According to HSEsol, BaSr2Ag3O6 [C2/m] has a theoretical energy gap of 0.00 eV.

According to HSE06 hybrid DFT, the (311) L12 ScRh3 surface (7.0 Å thick layer) has a theoretical energy gap of 0.00 eV.

At the HISS level, the (110) CaLa4Ag5 surface [P4/mmm] (5.2 Å thick layer) shows a theoretical energy gap of 0.00 eV.

At the TASK level, Al2O3 [P21/c] shows a theoretical energy gap of 6.80 eV. When Al2O3 (phase not stated) is measured, the band gap is 9.0 eV (bulk).

At the r2SCAN meta-GGA level, the (11-20) ScZrN2 surface [R-3m] (4.8 Å thick layer) shows a theoretical energy gap of 0.00 eV.

According to HSE06 hybrid DFT, HfCo6Si6 [P6/mmm] has a theoretical energy gap of 0.00 eV.

According to r2SCAN meta-GGA, the (110) Co4PtAl5 surface [P4/mmm] (5.9 Å thick layer) has a theoretical energy gap of 0.00 eV.

According to HSEsol, the (010) surface of Ca2AlBiO6 [P21/c] (11.1 Å film) has a theoretical energy gap of 1.98 eV.

According to MS-B86bl, Hf3TaSe8 [P2/m] has a theoretical energy gap of 0.00 eV.

At the PBEsol+SOC level, NdTe2 [P4/nmm] shows a theoretical energy gap of 0.00 eV. Measurements on it find a band gap of 0.48 eV.

According to HSE06+D3(BJ), HgSe [C2] has a theoretical energy gap of 1.18 eV. In the lab, HgSe (F-43m) shows a band gap of 0.0 eV (zero-gap material).

At the HISS+SOC level, the (010) BaLaAgS3 surface [P21/m] (6.4 Å thick layer) shows a theoretical energy gap of 2.58 eV.